Within r2SCAN+rVV10, the etch step (*O)3Si(SH) + H2O(g) → (*O)3Si(OH) + H2S(g) (H2O replacing SH) on α-cristobalite SiO2(101) with 4.9 single silanols per nm² (1.63 nm² cell) is found to have a vacuum-referenced highest occupied eigenvalue of the slab prior to the step of -7.30 eV, a lowest unoccupied level of the slab relative to the vacuum level before reaction of -1.63 eV and a change in surface-normal dipole per cell at the TS vs. the pre-reaction surface (outward positive) of 0.11 e Å.

The etch step (*Si)3Si• + CH3Cl(g) → (*Si)3SiCl + CH3(g) (the dangling bond taking Cl from CH3Cl) on H/Si(111) at a coverage of one H on every top-layer Si atom (1.15 nm² cell) was studied in r2SCAN+rVV10 (remark: its k-points omit Γ, so the gap may be too wide), where its vacuum-referenced highest occupied eigenvalue of the slab prior to the step equals -5.06 eV, its lowest unoccupied level of the slab relative to the vacuum level before reaction equals -3.96 eV and its vacuum-referenced energy of the slab's highest occupied state after reaction and desorption of any volatile product equals -5.25 eV.